Computed values

The (101) face of NbTmCa2O6 [Imm2, orthorhombic] was studied in r²SCAN (remark: perhaps lowered by a distortion), where its surface energy σ equals 0.93 J/m2.